Calculations on orthorhombic Ba3Ge4Mg4 (Immm, No. 71) with r2SCAN meta-GGA yield a mean Bader basin volume (Ba) of 27.9 Å³, a mean Bader basin volume (Mg) of 8.9 Å³ and a mean Bader basin volume (Ge) of 43.1 Å³.
With r2SCAN meta-GGA, we obtain for monoclinic NbNiZr (P2_1/m, No. 11) a mean Bader basin volume (Zr) of 15.4 Å³, a mean Bader basin volume (Nb) of 16.8 Å³ and a mean Bader basin volume (Ni) of 19.4 Å³.
With r²SCAN+rVV10, we obtain for C7H5CuN4S (P21/c) a mean Bader basin volume (Cu) of 13.5 Å³, a mean Bader basin volume (C) of 10.9 Å³, a mean Bader basin volume (N) of 11.5 Å³, a mean Bader basin volume (H) of 6.8 Å³ and a mean Bader basin volume (S) of 24.7 Å³.
With r2SCAN meta-GGA, we obtain for cubic AgPdY2 (Fm-3m, No. 225) a mean Bader basin volume (Y) of 16.3 Å³, a mean Bader basin volume (Pd) of 29.9 Å³ and a mean Bader basin volume (Ag) of 27.8 Å³.
Calculations on C18H15N3O (P-1) with r²SCAN+rVV10 yield a mean Bader basin volume (C) of 9.8 Å³, a mean Bader basin volume (H) of 6.2 Å³, a mean Bader basin volume (O) of 17.5 Å³ and a mean Bader basin volume (N) of 11.0 Å³.
With r2SCAN meta-GGA, we obtain for hexagonal Al3NdNi2 (P6/mmm, No. 191) a mean Bader basin volume (Nd) of 19.4 Å³, a mean Bader basin volume (Ni) of 21.0 Å³ and a mean Bader basin volume (Al) of 12.2 Å³.
Calculations on monoclinic In5Ti4Zn2 (P2/m, No. 10) with r2SCAN meta-GGA yield a mean Bader basin volume (Ti) of 13.0 Å³, a mean Bader basin volume (Zn) of 17.4 Å³ and a mean Bader basin volume (In) of 23.6 Å³.
Calculations on Y2IrPtIn4 (Amm2) with r2SCAN meta-GGA yield a mean Bader basin volume (Y) of 16.5 Å³, a mean Bader basin volume (Ir) of 26.8 Å³, a mean Bader basin volume (Pt) of 26.6 Å³ and a mean Bader basin volume (In) of 22.3 Å³.
Calculations on CaPu2I6 (C2/m) with r²SCAN+rVV10 yield a mean Bader basin volume (Ca) of 14.5 Å³, a mean Bader basin volume (Pu) of 25.0 Å³ and a mean Bader basin volume (I) of 49.9 Å³.
With r2SCAN meta-GGA, we obtain for monoclinic Ca3PdSi3 (C2/m, No. 12) a mean Bader basin volume (Ca) of 14.3 Å³, a mean Bader basin volume (Pd) of 24.2 Å³ and a mean Bader basin volume (Si) of 28.1 Å³.
With r²SCAN+rVV10, we obtain for In2GaAlTe4 (C2) a mean Bader basin volume (In) of 29.7 Å³, a mean Bader basin volume (Ga) of 18.4 Å³, a mean Bader basin volume (Al) of 9.1 Å³ and a mean Bader basin volume (Te) of 43.2 Å³.
With r2SCAN meta-GGA, we obtain for hexagonal CaRh2Zn3 (P6/mmm, No. 191) a mean Bader basin volume (Ca) of 13.7 Å³, a mean Bader basin volume (Rh) of 21.0 Å³ and a mean Bader basin volume (Zn) of 15.2 Å³.
With r2SCAN meta-GGA, we obtain for tetragonal Ba2O6OsSr (I4/m, No. 87) a mean Bader basin volume (Ba) of 23.8 Å³, a mean Bader basin volume (Sr) of 15.2 Å³, a mean Bader basin volume (Os) of 9.9 Å³ and a mean Bader basin volume (O) of 14.0 Å³.
Calculations on monoclinic Ba2FeO5Sc (P2_1/m, No. 11) with r²SCAN+U yield a mean Bader basin volume (Ba) of 23.6 Å³, a mean Bader basin volume (Fe) of 10.1 Å³, a mean Bader basin volume (Sc) of 8.4 Å³ and a mean Bader basin volume (O) of 14.8 Å³.
With r²SCAN+rVV10, we obtain for C14H15ClN2O2S (P-1) a mean Bader basin volume (C) of 9.2 Å³, a mean Bader basin volume (H) of 6.0 Å³, a mean Bader basin volume (O) of 15.1 Å³, a mean Bader basin volume (N) of 13.4 Å³, a mean Bader basin volume (S) of 31.2 Å³ and a mean Bader basin volume (Cl) of 30.8 Å³.
Calculations on orthorhombic Cu4Si4Zr3 (Immm, No. 71) with r2SCAN meta-GGA yield a mean Bader basin volume (Zr) of 14.3 Å³, a mean Bader basin volume (Cu) of 14.4 Å³ and a mean Bader basin volume (Si) of 16.6 Å³.
Calculations on tetragonal Ag8Cu4Sr (I4/mmm, No. 139) with r2SCAN meta-GGA yield a mean Bader basin volume (Sr) of 17.8 Å³, a mean Bader basin volume (Cu) of 13.7 Å³ and a mean Bader basin volume (Ag) of 18.5 Å³.
With r2SCAN meta-GGA, we obtain for monoclinic Ag2F6GaNa (P2_1/c, No. 14) a mean Bader basin volume (Na) of 7.5 Å³, a mean Bader basin volume (Ag) of 18.8 Å³, a mean Bader basin volume (Ga) of 6.4 Å³ and a mean Bader basin volume (F) of 12.9 Å³.
With r2SCAN meta-GGA, we obtain for Sc6Fe2Ga (Immm) a mean Bader basin volume (Sc) of 15.0 Å³, a mean Bader basin volume (Fe) of 27.4 Å³ and a mean Bader basin volume (Ga) of 36.0 Å³.
With r²SCAN+U, we obtain for orthorhombic CuGaO4Rh (Imma, No. 74) a mean Bader basin volume (Cu) of 11.6 Å³, a mean Bader basin volume (Ga) of 6.9 Å³, a mean Bader basin volume (Rh) of 11.5 Å³ and a mean Bader basin volume (O) of 11.1 Å³.
Calculations on RuPdPt14 (P4/mmm) with r2SCAN meta-GGA yield a mean Bader basin volume (Ru) of 13.1 Å³, a mean Bader basin volume (Pd) of 13.4 Å³ and a mean Bader basin volume (Pt) of 15.5 Å³.
Calculations on CsFeUSe3 (Cmcm) with r²SCAN+rVV10 yield a mean Bader basin volume (Cs) of 37.1 Å³, a mean Bader basin volume (Fe) of 14.3 Å³, a mean Bader basin volume (U) of 20.7 Å³ and a mean Bader basin volume (Se) of 34.5 Å³.
With r2SCAN meta-GGA, we obtain for La2NiAu3 (Pmm2) a mean Bader basin volume (La) of 21.8 Å³, a mean Bader basin volume (Ni) of 17.7 Å³ and a mean Bader basin volume (Au) of 26.3 Å³.
With r²SCAN+rVV10, we obtain for monoclinic NaPaRbS3 (P2_1/m, No. 11) a mean Bader basin volume (Rb) of 26.8 Å³, a mean Bader basin volume (Na) of 10.2 Å³, a mean Bader basin volume (Pa) of 20.8 Å³ and a mean Bader basin volume (S) of 34.4 Å³.